Y2Pd4InSn3 [P-4m2], 119Sn Mössbauer spectrum by r²SCAN → mean isomer shift δ with respect to CaSnO3 or SnO2 1.63 mm/s
Ca2In4Sn3 [C2/m], 119Sn Mössbauer spectrum by r²SCAN → mean isomer shift δ with respect to CaSnO3 or SnO2 2.52 mm/s
AgSn3Cl7 [P2_1], 119Sn Mössbauer spectrum by r²SCAN+rVV10 → mean isomer shift δ with respect to CaSnO3 or SnO2 3.73 mm/s
DyFe6Sn6 [Cmcm], 119Sn Mössbauer spectrum by r²SCAN → mean isomer shift δ with respect to CaSnO3 or SnO2 1.77 mm/s
Sr2Pd4Sn3Sb [P-4m2], 119Sn Mössbauer spectrum by r²SCAN → mean isomer shift δ with respect to CaSnO3 or SnO2 1.92 mm/s
ScCoSn3 [Cmmm], 119Sn Mössbauer spectrum by r²SCAN → mean isomer shift δ with respect to CaSnO3 or SnO2 1.86 mm/s
La4InSn3 [Pmm2], 119Sn Mössbauer spectrum by r²SCAN → mean isomer shift δ with respect to CaSnO3 or SnO2 1.94 mm/s
Pd2Pt4Sn [P1], 119Sn Mössbauer spectrum by r²SCAN → mean isomer shift δ with respect to CaSnO3 or SnO2 1.21 mm/s
Ba2ScPt4Sn3 [P-4m2], 119Sn Mössbauer spectrum by r²SCAN → mean isomer shift δ with respect to CaSnO3 or SnO2 1.70 mm/s
La6CrSn2S14 [P1], 119Sn Mössbauer spectrum by r²SCAN → mean isomer shift δ with respect to CaSnO3 or SnO2 1.32 mm/s
Ba2Ir4Sn3Sb [P-4m2], 119Sn Mössbauer spectrum by r²SCAN → mean isomer shift δ with respect to CaSnO3 or SnO2 1.68 mm/s
SrIr2Sn2 [P4/nmm], 119Sn Mössbauer spectrum by r²SCAN → mean isomer shift δ with respect to CaSnO3 or SnO2 1.58 mm/s
BaPtSn4 [Cmcm], 119Sn Mössbauer spectrum by r²SCAN → mean isomer shift δ with respect to CaSnO3 or SnO2 2.41 mm/s
Ag2Sn3Se6 [C2/m], 119Sn Mössbauer spectrum by r²SCAN → mean isomer shift δ with respect to CaSnO3 or SnO2 2.42 mm/s
La2RuSn4 [Amm2], 119Sn Mössbauer spectrum by r²SCAN → mean isomer shift δ with respect to CaSnO3 or SnO2 2.03 mm/s
Ca3Pd4Sn4 [Immm], 119Sn Mössbauer spectrum by r²SCAN → mean isomer shift δ with respect to CaSnO3 or SnO2 1.88 mm/s
Sn5TeSe4 [I4], 119Sn Mössbauer spectrum by r²SCAN+rVV10 → mean isomer shift δ with respect to CaSnO3 or SnO2 3.60 mm/s
Ca7Co4Sn13 [P4/m], 119Sn Mössbauer spectrum by r²SCAN → mean isomer shift δ with respect to CaSnO3 or SnO2 2.04 mm/s
Ba3Ga8Sn3 [C2/m], 119Sn Mössbauer spectrum by r²SCAN → mean isomer shift δ with respect to CaSnO3 or SnO2 2.24 mm/s
LaRuSn2 [Cmcm], 119Sn Mössbauer spectrum by r²SCAN → mean isomer shift δ with respect to CaSnO3 or SnO2 1.79 mm/s
MgSn3Cl8 [C222], 119Sn Mössbauer spectrum by r²SCAN+rVV10 → mean isomer shift δ with respect to CaSnO3 or SnO2 4.33 mm/s
Y2CoSn3 [Cm], 119Sn Mössbauer spectrum by r²SCAN → mean isomer shift δ with respect to CaSnO3 or SnO2 1.96 mm/s
Ba3Au2Sn4 [C2/m], 119Sn Mössbauer spectrum by r²SCAN → mean isomer shift δ with respect to CaSnO3 or SnO2 2.00 mm/s
Y4RhSnGe4 [C2/m], 119Sn Mössbauer spectrum by r²SCAN → mean isomer shift δ with respect to CaSnO3 or SnO2 2.19 mm/s